Calculated properties

Crystal, Symmetry, System, Functional, Remark, Result
monoclinic HfO₂, -, "Nb–vacancy defect pair (Nb_Hf–V_O), charge -1, spin 1, on the O site with 4 Hf at a mean 2.20 Å, about C1 symmetry, nucleus: Hf with 6 O at 2.00 to 2.27 Å, 3.28 Å from the atom with the most spin", PBEsol on HSE06 geometries, -, net spin on the atom (in its Voronoi cell) 0.012 electrons
4H-SiC, -, "Si-site vanadium adjacent to H at an interstitial site, 4H polytype, charge -2, spin 1, on the quasi-cubic site of Si, about Cs symmetry, nucleus: Si with 4 C at 1.84 to 1.96 Å and 1 H at 1.86 Å, 2.97 Å from the atom with the most spin", PBEsol on HSE06 geometries, -, net spin on the atom (in its Voronoi cell) 0.011 electrons
baddeleyite (ZrO₂), -, "Zr-site Ru, charge -1, spin 1/2, about C1 symmetry, nucleus: Ru with 6 O at 1.99 to 2.23 Å, part of the defect and with the most spin", DD-PBE0 on HSE06 geometries, -, net spin on the atom (in its Voronoi cell) 0.859 electrons
ordered Hf₀.₅Zr₀.₅O₂, Pc, "Hf-site Ag, polar orthorhombic phase, Hf and Zr in alternate (001) planes, charge -2, spin 1/2, about C1 symmetry, nucleus: Ag with 5 O at 2.10 to 2.43 Å, part of the defect and with the most spin", r2SCAN on HSE06 geometries, -, net spin on the atom (in its Voronoi cell) 0.480 electrons
Si, -, "Au–Ga defect pair (Au_Si–Ga_Si), charge 0, spin 1, about C3v symmetry, nucleus: Si with 4 Si at 2.35 to 2.36 Å, 5.94 Å from the atom with the most spin, mean of 6 alike", HSE06, the ground state is unsure, net spin on the atom (in its Voronoi cell) 0.032 electrons; net s spin on the atom (in its PAW sphere) 0.002 electrons; net p spin on the atom (in its PAW sphere) 0.013 electrons; net d spin on the atom (in its PAW sphere) 0.001 electrons
GaAs, -, "Te–vacancy defect pair (Te_As–V_Ga), charge 0, spin 1, about C3v symmetry, nucleus: Ga with 4 As at 2.45 to 2.46 Å, 4.82 Å from the atom with the most spin, mean of 6 alike", r2SCAN on HSE06 geometries, the ground state is unsure; probably depends on the cell's size, net spin on the atom (in its Voronoi cell) -0.001 electrons
zinc-blende Si₀.₅Ge₀.₅, F4̄3m, "Si-site Ag, an ordered alloy, charge +1, spin 1, about Cs symmetry, nucleus: Ag with 4 Ge at 2.52 to 2.58 Å, part of the defect, 2.52 Å from the atom with the most spin", DD-PBE0 on HSE06 geometries, -, net spin on the atom (in its Voronoi cell) 0.257 electrons
cubic diamond (C), -, "substitutional Zr dopant, charge -1, spin 1/2, about D2d symmetry, nucleus: C with 4 C at 1.49 to 1.57 Å, 2.58 Å from the atom with the most spin, mean of 4 alike", r2SCAN on HSE06 geometries, -, net spin on the atom (in its Voronoi cell) 0.006 electrons